DFT results

[transition-state theory on r²SCAN+rVV10] single Ni adatom at a square-microfacet (A-type) step on the Au(111) surface (remark: this method missed its lab check on barriers; only a scale, as the barrier is under 3 kT): on-terrace surface-diffusion hopping rate per path at 400 °C = 1.2e+11 s⁻¹
[PBE0-D3(BJ)/SMD//B3LYP-D4 with no outer waters] aqueous conversion of [La(C2H3O2)(OH)(H2O)7]⁺ (capped square antiprismatic, singlet, ligand bound by 1 carboxyl O) to [La(C2H3O2)(OH)(H2O)4]⁺ (pentagonal bipyramidal, singlet, ligand bound by 2 carboxyl O), balanced by liquid water; ligand, in any protonation state: acetate (remark: not checked against measurements): standard Gibbs energy change (ΔG°, 25 °C) = -15.2 kJ mol⁻¹
[r²SCAN+rVV10] bare Pt(111), surface Pt atom (bonded to H and 9 Pt; 0.1 Å above the adsorbate-free surface's top heavy atom; one of 3 alike) beside the adsorbed product of the step NH3 → NH2* + H* (NH3 dissociates at a bond to H), coverage 0.94 per nm² (remark: the program warned about the relaxation's electronic state; the product may have lower forms): bond length d(Pt-H) = 1.84 angstrom, smallest bonded Pt–Pt distance = 2.73 angstrom, d_max(Pt–Pt) = 2.85 angstrom
[r²SCAN] tungsten nitride (WN) in Pm-3m, Rh solute, Δμi ≤ 0 and vacancy E_f ≥ 0 as the only bounds on the rich limits, no limits from other compounds (remark: not checked against measurements): equilibrium Ea for interstitial diffusion from the ground-state site, W-rich = 5.28 eV, equilibrium Ea for interstitial diffusion from the ground-state site, N-rich = 6.24 eV
[HSE06 on r²SCAN geometries] a-In-Zn-O (cation ratio In:Zn = 1:5), Zn atom (bonded to 4 O; 1.85 Å from the defect) at an O vacancy (charge +2; the missing O was bonded to 4 Zn; nearest metals Zn at 1.9 Å, Zn at 1.9 Å, Zn at 2.1 Å, Zn at 2.3 Å and Zn at 3.4 Å) (remark: such values missed their lab check; a learned potential made the glass; includes a lasting rearrangement of the glass): ⁶⁷Zn quadrupolar coupling constant C_Q = 16.8 MHz
[r²SCAN] diamond cubic Si, complex of interstitial nitrogen and substitutional carbon, net magnetization 0 μB (q = +1), 1 μB (q = 0) (remark: such values missed their lab check): relaxation energy in charge state +1, from the equilibrium geometry of charge state 0 = 0.21 eV, mean number of phonons emitted (Huang–Rhys factor) on relaxing in charge state +1 from the charge 0 geometry = 8.6, effective mode energy in charge state +1, one-dimensional +1/0 configuration coordinate = 24 meV, relaxation energy in charge state 0, from the equilibrium geometry of charge state +1 = 0.16 eV, mean number of phonons emitted (Huang–Rhys factor) on relaxing in charge state 0 from the charge +1 geometry = 5.3, effective mode energy in charge state 0, one-dimensional +1/0 configuration coordinate = 30 meV
[HSE] Cl at an interstitial site in amorphous Ga-Zn oxide (Ga:Zn = 1:5 at. ratio), at a site where it relaxes in charge state -1 to a chloride ion with Cl–Zn bond lengths of 2.38, 2.41 and 2.67 Å, Fermi level at the CBM, relative to ½Cl2 (remark: a learned potential made the glass; not checked against measurements; one site in one model; includes a lasting rearrangement of the glass): E_form, charge state -1 = -1.87 eV
[transition-state theory on PBEsol] single Co adatom on diamond(111) with one H on each top C atom (remark: the same calculation in r2SCAN+rVV10 missed its lab check on barriers; it has partly or wholly broken a bond of the surface; the prefactor is assumed, and may be tenfold off): hopping rate per path in the easiest direction at 25 °C = 0.19 s⁻¹, hopping rate per path in the easiest direction at 100 °C = 130 s⁻¹, hopping rate per path in the easiest direction at 250 °C = 220000 s⁻¹, hopping rate per path in the easiest direction at 400 °C = 1.5e+07 s⁻¹
[DD-PBE0 on HSE06 geometries] hafnium zirconium oxide (HfZrO4) in Pc, complex of nitrogen on the oxygen site and carbon on the oxygen site, polar orthorhombic phase, Hf and Zr in alternate (001) planes, charge 0, spin 1/2, on the O site with 2 Hf and 2 Zr at a mean 2.19 Å and the O site with 2 Hf and 2 Zr at a mean 2.19 Å, about C1 symmetry, nucleus: Hf with 6 O at 2.02 to 2.22 Å and 1 N at 2.41 Å, 3.63 Å from the atom with the most spin: atomic spin population (Voronoi partitioning) = 0.024 electrons
[r²SCAN] amorphous InGaZnO4 (a-InGaZnO4), H atom (neighbours Zn at 1.70 Å (which has 4 O), Zn at 1.86 Å (4 O); nearest O at 2.69 and 2.71 Å) at an O vacancy holding one H (charge 0; as H on metal; the missing O was bonded to 1 In, 1 Ga and 2 Zn; nearest metals Zn at 2.0 Å, Zn at 2.0 Å, Ga at 2.5 Å, In at 2.6 Å and Ga at 3.3 Å) (remark: a learned potential made the glass; this form is never the stable one in HSE06): s-orbital spin population in the atom's PAW sphere = 0.002 electrons
[rev-vdW-DF2] HCOOH* on CO-precovered Mo(110), 7.1 CO nm⁻², simulation cell of 1.12 nm² in the surface plane: d_min(O–Mo), adsorbate O to surface Mo = 2.09 angstrom, d_min(C–Mo), adsorbate C to surface Mo = 2.40 angstrom, longest O-C bond length in the adsorbate = 1.44 angstrom, carbon–hydrogen bond length in the adsorbate = 1.10 angstrom, oxygen–hydrogen bond length in the adsorbate = 1.00 angstrom
[PBEsol on HSE06 geometries] monoclinic HfO2 in P2_1/c, complex of tungsten on the hafnium site and strontium on the hafnium site, charge +1, spin 1/2, about C1 symmetry, nucleus: Sr with 7 O at 2.33 to 2.47 Å, part of the defect, 2.37 Å from the atom with the most spin (remark: this charge is never the stable one; the isotropic part lacks core polarization): isotropic ⁸⁷Sr hyperfine coupling constant = -13.4 MHz, ⁸⁷Sr anisotropic hyperfine coupling b (A∥ = a + 2b) = -5.64 MHz
[r²SCAN+rVV10] a shorted capacitor of polar (Pca21) HfO2 (001) between N-ended HfN(111) electrodes, 8 cation planes thick, rock-salt HfN strained to fit the film, abrupt single-domain model, polarization counted from cubic fluorite (remark: not checked against measurements): lower principal epitaxial strain of the electrode on the film (tensile positive) = -5.8 %, algebraically larger principal strain of the electrode made commensurate with the film (compression negative) = -5.5 %
[r²SCAN + harmonic transition-state theory] vanadium silicide (VSi2) in P6_222, N_i diffusion, slowest axis ∥ [001] (remark: not checked against measurements): base-10 logarithm of the diffusivity D (m²/s) at 100 °C = -19.7, base-10 logarithm of the diffusivity D (m²/s) at 400 °C = -13.5, base-10 logarithm of the diffusivity D (m²/s) at 800 °C = -10.7, diffusion activation energy Q (from the slope of the Arrhenius plot at 400 °C) = 1.02 eV, log₁₀[D₀/(m² s⁻¹)] at 400 °C = -5.9
[r²SCAN] 2H-WS2, complex of interstitial hydrogen and a tungsten vacancy, 2H polytype, at the measured lattice, charge 0, Cs symmetry, local vibrational mode: the 3rd highest of 3, a bend or wag of H across its bond to S: vibrational frequency in the harmonic approximation = 672 1/cm, harmonic wavenumber with deuterium substituted for the hydrogen atom of the defect = 493 1/cm, vibrational frequency in the harmonic approximation with one sulfur-32 atom 1.35 Å from the defect's hydrogen replaced by sulfur-34 = 672 1/cm
[r²SCAN] strontium fluoride (SrF2) in Fm-3m, fluorite structure, (111)[11-2] shear, other stress components relaxed: modulus of rigidity at low strain = 37 GPa